r2SCAN+D3(BJ) gives orthorhombic GaNbF₈ [Amm2] (constrained to the InNbF₈ lattice) an absorption edge at α = 10 μm⁻¹ of 5.334 eV, a R at 589 nm of 6.376 %, a 589 nm refractive index of 1.676, an Im(ñ) at 589 nm of 0.000, a 193 nm refractive index of 2.142 and an Im(ñ) at 193 nm of 0.353.

PBEsol gives cubic NaCaAs [F-43m] an absorption edge at α = 10 μm⁻¹ of 2.050 eV, a R at 589 nm of 31.69 %, a 589 nm refractive index of 3.481, an Im(ñ) at 589 nm of 0.550, a 193 nm refractive index of 0.811 and an Im(ñ) at 193 nm of 1.313.

AK13 predicts that tetragonal Cd₂Zn₂SeTe₃ [P-4m2] has an absorption edge at α = 10 μm⁻¹ of 2.820 eV, a R at 589 nm of 23.78 %, a 589 nm refractive index of 2.897, an Im(ñ) at 589 nm of 0.124, a 193 nm refractive index of 2.059 and an Im(ñ) at 193 nm of 1.872.

PBEsol gives tetragonal AlHf₂NbO₈ [I-4m2] an absorption edge at α = 10 μm⁻¹ of 4.146 eV, a R at 589 nm of 14.24 %, a 589 nm refractive index of 2.212, an Im(ñ) at 589 nm of 0.000, a 193 nm refractive index of 2.598 and an Im(ñ) at 193 nm of 1.159.

r2SCAN predicts that rhombohedral K₂NaYCl₆ [R-3] (-1.5% (0001) biaxial strain) has an absorption edge at α = 10 μm⁻¹ of 6.041 eV, a R at 589 nm of 6.589 %, a 589 nm refractive index of 1.691, an Im(ñ) at 589 nm of 0.000, a 193 nm refractive index of 2.153 and an Im(ñ) at 193 nm of 0.963.

r2SCAN+D3(BJ) predicts that rhombohedral Sn₂O₃H₂ [R-3] has an absorption edge at α = 10 μm⁻¹ of 3.692 eV, a R at 589 nm of 12.95 %, a 589 nm refractive index of 2.124, an Im(ñ) at 589 nm of 0.011, a 193 nm refractive index of 2.019 and an Im(ñ) at 193 nm of 0.891.

r2SCAN gives monoclinic Ba₂SnO₂Te₂ [P2₁/m] an absorption edge at α = 10 μm⁻¹ of 2.754 eV, a R at 589 nm of 18.91 %, a 589 nm refractive index of 2.536, an Im(ñ) at 589 nm of 0.075, a 193 nm refractive index of 1.581 and an Im(ñ) at 193 nm of 1.514.

PBEsol predicts that trigonal SrNb₂O₆ [P-31m] has an absorption edge at α = 10 μm⁻¹ of 3.958 eV, a R at 589 nm of 16.31 %, a 589 nm refractive index of 2.355, an Im(ñ) at 589 nm of 0.000, a 193 nm refractive index of 1.654 and an Im(ñ) at 193 nm of 0.907.

B3LYP gives tetragonal Sr₂OTe [P4/nmm] (external pressure of 2 GPa) an absorption edge at α = 10 μm⁻¹ of 4.372 eV, a R at 589 nm of 14.06 %, a 589 nm refractive index of 2.200, an Im(ñ) at 589 nm of 0.000, a 193 nm refractive index of 2.332 and an Im(ñ) at 193 nm of 1.357.

sX-LDA predicts that monoclinic In₃Al₂PSb₄ [C2] has an absorption edge at α = 10 μm⁻¹ of 1.721 eV, a R at 589 nm of 44.23 %, a 589 nm refractive index of 4.298, an Im(ñ) at 589 nm of 1.661, a 193 nm refractive index of 0.831 and an Im(ñ) at 193 nm of 2.144.

r2SCAN predicts that trigonal CsKSeF₆ [P312] has an absorption edge at α = 10 μm⁻¹ of 4.929 eV, a R at 589 nm of 4.924 %, a 589 nm refractive index of 1.570, an Im(ñ) at 589 nm of 0.000, a 193 nm refractive index of 1.399 and an Im(ñ) at 193 nm of 0.000.

HSE06 predicts that monoclinic Cs₂PbZn₂S₄ [C2/m] (-0.8% (001) biaxial strain) has an absorption edge at α = 10 μm⁻¹ of 3.845 eV, a R at 589 nm of 17.38 %, a 589 nm refractive index of 2.430, an Im(ñ) at 589 nm of 0.000, a 193 nm refractive index of 1.890 and an Im(ñ) at 193 nm of 1.529.